Calculated properties

* barium thallium antimonide (Ba₃Tl₄Sb₄) in Immm, No. 71: r2SCAN+rVV10 Im ε_inter at ħω = 3 eV 16, Im ε_inter at ħω = 5 eV 6.1
* intermetallic HfPtAl₅ in P4/mmm, No. 123: r²SCAN Im ε_inter at ħω = 0.5 eV 54, Im ε_inter at ħω = 0.75 eV 33, Im ε_inter at ħω = 1 eV 23, Im ε_inter at ħω = 1.25 eV 22, Im ε_inter at ħω = 1.5 eV 27, Im ε_inter at ħω = 2 eV 19
* intermetallic YNiAl in P-62m, No. 189: r²SCAN Im ε_inter at ħω = 0.5 eV 48, Im ε_inter at ħω = 0.75 eV 37, Im ε_inter at ħω = 1 eV 29, Im ε_inter at ħω = 1.25 eV 22, Im ε_inter at ħω = 1.5 eV 15, Im ε_inter at ħω = 2 eV 21
* Ba2SiS in Cmcm: r2SCAN+rVV10 Im ε_inter at ħω = 3 eV 5.8, Im ε_inter at ħω = 5 eV 5.7
* intermetallic CaPdGa in Pnma, No. 62: r²SCAN Im ε_inter at ħω = 0.5 eV 75, Im ε_inter at ħω = 0.75 eV 42, Im ε_inter at ħω = 1 eV 30, Im ε_inter at ħω = 1.25 eV 25, Im ε_inter at ħω = 1.5 eV 19, Im ε_inter at ħω = 2 eV 11
* La₆Si₂AsTe₃ in C2/m, No. 12: r2SCAN+rVV10 Im ε_inter at ħω = 3 eV 9.1, Im ε_inter at ħω = 5 eV 9.0
* intermetallic CaLaNiZn in Amm2, No. 38: r²SCAN Im ε_inter at ħω = 3 eV 9.8, Im ε_inter at ħω = 5 eV 2.8
* intermetallic Y₂AgIn₂ in Amm2, No. 38: r²SCAN Im ε_inter at ħω = 0.5 eV 55, Im ε_inter at ħω = 0.75 eV 31, Im ε_inter at ħω = 1 eV 24, Im ε_inter at ħω = 1.25 eV 20, Im ε_inter at ħω = 1.5 eV 16, Im ε_inter at ħω = 2 eV 15
* Y₆C₃Cl₅ in C2/m, No. 12: r²SCAN Im ε_inter at ħω = 3 eV 2.9, Im ε_inter at ħω = 5 eV 4.1
* Mg4Pt15In in P4/mmm: r²SCAN Im ε_inter at ħω = 0.5 eV 54, Im ε_inter at ħω = 0.75 eV 35, Im ε_inter at ħω = 1 eV 33, Im ε_inter at ħω = 1.25 eV 35, Im ε_inter at ħω = 1.5 eV 31, Im ε_inter at ħω = 2 eV 29
* intermetallic La₂Cu₃InSn₄ in P-4m2, No. 115: r²SCAN Im ε_inter at ħω = 0.5 eV 60, Im ε_inter at ħω = 0.75 eV 44, Im ε_inter at ħω = 1 eV 34, Im ε_inter at ħω = 1.25 eV 30, Im ε_inter at ħω = 1.5 eV 28, Im ε_inter at ħω = 2 eV 24
* intermetallic Y₂NiAu in P2₁/m, No. 11: r²SCAN Im ε_inter at ħω = 3 eV 8.1, Im ε_inter at ħω = 5 eV 4.4
* Sc2AuZn in P4/mmm: r²SCAN Im ε_inter at ħω = 0.5 eV 50, Im ε_inter at ħω = 0.75 eV 57, Im ε_inter at ħω = 1 eV 27, Im ε_inter at ħω = 1.25 eV 19, Im ε_inter at ħω = 1.5 eV 15, Im ε_inter at ħω = 2 eV 10
* LaAcTh2As4 in P2/m: r2SCAN+rVV10 Im ε_inter at ħω = 0.5 eV 2.1, Im ε_inter at ħω = 0.75 eV 0.99, Im ε_inter at ħω = 1 eV 0.56, Im ε_inter at ħω = 1.25 eV 0.46, Im ε_inter at ħω = 1.5 eV 0.61, Im ε_inter at ħω = 2 eV 3.9
* strontium palladium antimonide (SrPd₂Sb) in R-3m, No. 166: r²SCAN Im ε_inter at ħω = 3 eV 5.5, Im ε_inter at ħω = 5 eV 4.9
* intermetallic La₄RuZn in F-43m, No. 216: r²SCAN Im ε_inter at ħω = 0.5 eV 117, Im ε_inter at ħω = 0.75 eV 71, Im ε_inter at ħω = 1 eV 54, Im ε_inter at ħω = 1.25 eV 46, Im ε_inter at ħω = 1.5 eV 33, Im ε_inter at ħω = 2 eV 23
* yttrium cobalt germanide (Y₃Co₂Ge₇) in Cmmm, No. 65: r²SCAN Im ε_inter at ħω = 0.5 eV 52, Im ε_inter at ħω = 0.75 eV 30, Im ε_inter at ħω = 1 eV 27, Im ε_inter at ħω = 1.25 eV 25, Im ε_inter at ħω = 1.5 eV 25, Im ε_inter at ħω = 2 eV 23
* calcium silver germanide (Ca₂AgGe₂) in P4/mbm, No. 127: r²SCAN Im ε_inter at ħω = 3 eV 7.9, Im ε_inter at ħω = 5 eV 6.9
* potassium tantalum selenide (KTaSe₃) in P6₃mc, No. 186: r2SCAN+rVV10 Im ε_inter at ħω = 3 eV 3.8, Im ε_inter at ħω = 5 eV 5.4
* hafnium titanium tin carbide (HfTiSnC) in P-6m2, No. 187: r²SCAN Im ε_inter at ħω = 0.5 eV 25, Im ε_inter at ħω = 0.75 eV 38, Im ε_inter at ħω = 1 eV 24, Im ε_inter at ħω = 1.25 eV 15, Im ε_inter at ħω = 1.5 eV 16, Im ε_inter at ħω = 2 eV 17
* Ti2IrPdCu2In2 in P-4m2: r²SCAN Im ε_inter at ħω = 0.5 eV 19, Im ε_inter at ħω = 0.75 eV 10, Im ε_inter at ħω = 1 eV 42, Im ε_inter at ħω = 1.25 eV 27, Im ε_inter at ħω = 1.5 eV 26, Im ε_inter at ħω = 2 eV 19
* YScRu in I4mm: r²SCAN Im ε_inter at ħω = 3 eV 15, Im ε_inter at ħω = 5 eV 8.9
* intermetallic Ru₂WAl in P4/mmm, No. 123: r²SCAN Im ε_inter at ħω = 0.5 eV 20, Im ε_inter at ħω = 0.75 eV 9.8, Im ε_inter at ħω = 1 eV 7.5, Im ε_inter at ħω = 1.25 eV 11, Im ε_inter at ħω = 1.5 eV 21, Im ε_inter at ħω = 2 eV 27
* LaZn9Al2 in I41/amd: r²SCAN Im ε_inter at ħω = 0.5 eV 153, Im ε_inter at ħω = 0.75 eV 103, Im ε_inter at ħω = 1 eV 61, Im ε_inter at ħω = 1.25 eV 52, Im ε_inter at ħω = 1.5 eV 50, Im ε_inter at ħω = 2 eV 34
* intermetallic Pt₂Ga₂Bi in I4/mmm, No. 139: r²SCAN Im ε_inter at ħω = 0.5 eV 64, Im ε_inter at ħω = 0.75 eV 46, Im ε_inter at ħω = 1 eV 36, Im ε_inter at ħω = 1.25 eV 36, Im ε_inter at ħω = 1.5 eV 34, Im ε_inter at ħω = 2 eV 19
* intermetallic MgIn in P4/mmm, No. 123: r²SCAN Im ε_inter at ħω = 0.5 eV 4.3, Im ε_inter at ħω = 0.75 eV 3.1, Im ε_inter at ħω = 1 eV 13, Im ε_inter at ħω = 1.25 eV 36, Im ε_inter at ħω = 1.5 eV 16, Im ε_inter at ħω = 2 eV 31
* La2CuPN in P21/m: r²SCAN Im ε_inter at ħω = 3 eV 8.0, Im ε_inter at ħω = 5 eV 8.1
* calcium platinum antimonide (CaPt₅Sb₂) in Immm, No. 71: r²SCAN Im ε_inter at ħω = 3 eV 9.1, Im ε_inter at ħω = 5 eV 7.3
* magnesium rhodium silicide (MgRh₂Si) in Fm-3m, No. 225: r²SCAN Im ε_inter at ħω = 0.5 eV 11, Im ε_inter at ħω = 0.75 eV 22, Im ε_inter at ħω = 1 eV 22, Im ε_inter at ħω = 1.25 eV 21, Im ε_inter at ħω = 1.5 eV 18, Im ε_inter at ħω = 2 eV 14
* SrCuF6 in R-3m: r²SCAN Im ε_inter at ħω = 3 eV 2.8, Im ε_inter at ħω = 5 eV 1.9
* LaCoCuGe2 in I-4m2: r²SCAN Im ε_inter at ħω = 0.5 eV 20, Im ε_inter at ħω = 0.75 eV 29, Im ε_inter at ħω = 1 eV 23, Im ε_inter at ħω = 1.25 eV 19, Im ε_inter at ħω = 1.5 eV 20, Im ε_inter at ħω = 2 eV 15
* gold bismuth antimonide (AuBi₂Sb₂) in C2/m, No. 12: r2SCAN+rVV10 Im ε_inter at ħω = 0.5 eV 150, Im ε_inter at ħω = 0.75 eV 127, Im ε_inter at ħω = 1 eV 71, Im ε_inter at ħω = 1.25 eV 44, Im ε_inter at ħω = 1.5 eV 26, Im ε_inter at ħω = 2 eV 11